monoclinic S1 Se1 Sn1 (space group Cm), biaxial ε_∥ = -2%, (001) plane / r2SCAN+D3(BJ) / hole mass (harmonic mean over directions): 0.436 m_e / energy relative to the unstrained cell: 5.192 meV/atom / mean in-plane stress, positive in tension: -1.709 GPa